First-principles data

DFT (PBE) predicts that half-Heusler HfNiPb (remark: doubtful: the gap is so narrow that the bands may be inverted) has a directionally averaged hole effective mass (harmonic mean) of 0.455 m0. DFT (PBEsol) predicts that triclinic In2Ga4ScAlSe12 (P1, triclinic) has a directionally averaged hole effective mass (harmonic mean) of 0.786 m0.